TiPtCuAl₃ in Amm2, #38 by PET-OMat-S (machine-learned potential) -> mean atomic volume 14.8 Å^3/atom
GeSiO4 in C2221, Fe substituting for Si, 1 in 4 by PBEsol -> calculated largest Eg near the Fermi energy 0.891 eV, calculated energy gap between occupied and unoccupied states 0.868 eV